At the r²SCAN-D4/SMD//B3LYP-D4 level, the aqueous cleavage of the Hf-O bond of Hf(OH)3-OHf(OH)3 (a cluster model of HfO2) by HF (no further explicit waters, etchant at 1 mol/L, a path on which the metal first binds the new group) (remark: this method missed its lab check; in ωB97M-V/SMD it lies below a neighboring minimum, so is no barrier from that side; includes the metal's uptake of water; the metal may hold too few waters; forms with a further bridge, which can be much lower, were left out) shows a free energy of the third transition state (Hf-O bond breaking) with respect to the isolated reactants at 25 °C of -28.0 kJ/mol.

At the PBE0-D3(BJ)/SMD//B3LYP-D4 level, the aqueous-phase attack of the OH⁻ ion that cleaves the Si–N bond of Si(NH₂)₂F-NHSiH₃ (a cluster representing silicon nitride) (6 further explicit waters, etchant at 1 mol/L, associative path) (remark: this method missed its lab check; in ωB97M-V/SMD it lies below a neighboring minimum, so is no barrier from that side) shows a Gibbs free energy change from the isolated reactants to the third transition state (coupled Si-N cleavage and H transfer) at 25 °C of 9.5 kJ/mol.